CaAlSi (space group I41md) was studied in anisotropic Eliashberg theory in PBEsol, where its superconducting temperature by anisotropic Eliashberg theory equals 6.6 K. Measurements on CaAlSi (phase not stated) find a superconducting temperature of 7.8 K.
Within anisotropic Eliashberg theory in PBEsol, Ti2MoHg (space group Fm-3m) is found to have a superconducting temperature by anisotropic Eliashberg theory of 0.2 K.
TaSiP (space group P4/nmm) was studied in anisotropic Eliashberg theory in PBEsol, where its superconducting temperature by anisotropic Eliashberg theory equals 0.0 K.
CaPb3 (space group Pm-3m) was studied in anisotropic Eliashberg theory in PBEsol, where its superconducting temperature by anisotropic Eliashberg theory equals 0.1 K. Experiment gives it a superconducting temperature of 0.84 K (L1_2).
Ti3AlH (space group Pm-3m) was studied in anisotropic Eliashberg theory in PBEsol, where its superconducting temperature by anisotropic Eliashberg theory equals 3.3 K.
Within anisotropic Eliashberg theory in PBEsol, BaSr2 (space group I4/mmm) is found to have a superconducting temperature by anisotropic Eliashberg theory of 0.0 K.
Zr3In (space group Pm-3m) was studied in anisotropic Eliashberg theory in PBEsol, where its superconducting temperature by anisotropic Eliashberg theory equals 0.2 K.
TiNb4MoSn2 (space group P-4m2) was studied in anisotropic Eliashberg theory in PBEsol, where its superconducting temperature by anisotropic Eliashberg theory equals 19.9 K.